Task: estimate the TASK result for an O vacancy with added N near the interface of amorphous Al2O3 on β-Ga2O3(-201) (1.1 Å into the amorphous Al2O3 from interface 1) (remark: one site in one model; a metastable level in HSE06; the glass itself may hold the carrier; the same calculation in HSE06 missed its lab check).
Answer: (+2/+1) charge transition level above the VBM of β-Ga2O3 0.93 eV